DFT results

We ran r2SCAN ΔSCF on r2SCAN+rVV10 geometries on a C atom (in C8H21HfO4; bonded to 2 H, O and C; C-O 1.42 Å, C-C 1.51 Å; one of 3 alike) of reacted Hf(OEt)4 (turned into C8H21HfO4 (with H from the slab, on O)) on α-cristobalite SiO2(101) with 4.9 single silanols per nm² (coverage 0.61 per nm²) (remark: not checked against measurements; other products may be lower) and found that its core-level C 1s binding-energy shift (relative to C bonded to 2 H, O and C in gaseous Hf(OEt)4) is -0.46 eV, its initial-state part of the C 1s shift (relative to C bonded to 2 H, O and C in gaseous Hf(OEt)4) is 0.27 eV and its final-state (screening) part of the C 1s shift (relative to C bonded to 2 H, O and C in gaseous Hf(OEt)4) is -0.73 eV.